Calculated properties

DFT-LDA run on (10-10)-oriented TiPd7Cu4 surface (#164), 7.4-Å-thick slab finished: density of states within about 0.2 eV of the Fermi level = 0.546 states/eV per atom
hybrid DFT (HSE06) run on MgCd2S3 (Immm), Se substituting for S (site 2 of 2), 1 in 15 finished: substitution energy = 0.23 eV